DFT results

crystal & case & functional & remark & ferroelectric switching barrier [meV per formula unit] & energy offset of the reversed-polarization state from the starting state, without dopant migration [meV per formula unit] & ½ΔP on switching, c-axis component [μC/cm2] \\
\hline
silicon-doped ZrO$_2$ in the polar Pca2_1 phase, Si on 6.25% of cation sites & (001) film, -1% biaxial strain, Zr$_{30}$Si$_2$O$_{64}$ SQS cell, homogeneous polarization switching via the tetragonal phase & DFT (LDA) & not checked against measurements & 29.4 & 12.9 & 49.9 \\
polar orthorhombic (Pca21) HfO2 with Fe on 6.25% of the cation sites and compensating vacancies on 1.56% of the O sites & stress-free, one quasi-random Hf30Fe2O63 cell, uniform polarization reversal with oxygen crossing the cation planes, through Pbcm & r2SCAN+rVV10 & not checked against measurements & 151.2 & 2.8 & 68.6 \\
La,Nb-codoped polar orthorhombic HfO$_2$ (Pca2₁) with 6.25% La and 6.25% Nb on the cation sites & fully relaxed, one Hf$_{28}$La$_2$Nb$_2$O$_{64}$ SQS, uniform switching through the tetragonal P4_2/nmc structure & DFT (LDA) & not checked against measurements; the tetragonal structure is distorted & 48.8 & -5.5 & 54.9 \\
titanium-doped HfO$_2$ in the polar Pca2_1 phase, Ti on 6.25% of cation sites & unstressed, a single quasi-random Hf$_{30}$Ti$_2$O$_{64}$ supercell, uniform P reversal in which polar and spacer layers trade places & r2SCAN+rVV10 & not checked against measurements & 70.3 & 0.0 & 54.1 \\